Simulation summary

Formula  Symmetry  Case  Theory  Result
Mg$_4$CaZnCl$_{12}$  -  two-dimensional structure  HSE06  electron affinity (EA) 2.57 eV
beta-gallium nitride  -  (110) slab, thickness t = 11.3 Å  PET-OMAD-S (machine-learned potential)  surface energy σ 1.89 J m⁻²
Zr$_3$Al  P6$_3$/mmc  (0001) slab, thickness t = 10.0 Å  AM05  WF 3.56 eV
Th$_2$Ni$_{17}$  P6$_3$/mmc  neutral Th vacancy (18-fold site), 38-atom simulation cell, Th-rich chemical potentials  r2SCAN  E$_f$ 5.82 eV